Calculated properties

| Formula | Symmetry | Method | Remark | Result |
|---|---|---|---|---|
| GaAl<sub>2</sub>Mn<sub>6</sub>Si<sub>3</sub> | No. 71 | HSE | doubtful: it relaxed to a cell whose proportions differ from the given one's by over 8% | calculated band gap E<sub>g</sub> 0.00 eV |
| Ga<sub>3</sub>InS<sub>2</sub>Te<sub>4</sub> | No. 1 | GGA-PBEsol | doubtful | mean electronic dielectric constant ε<sub>∞</sub> 9.090; zero-frequency electronic refractive index (directional average) 3.015 |